First-principles data

Q: What does GGA-PBEsol give for monoclinic Mg<sub>2</sub>GeSiO<sub>6</sub> (Cc, No. 9) (under +3% shear between [100] and [010])?
A: The average nearest-neighbor distance ⟨d<sub>NN</sub>⟩ is 1.746 angstrom, the d<sub>min</sub>(O–first shell) is 1.609 angstrom and the maximum first-shell bond length around oxygen is 1.801 angstrom.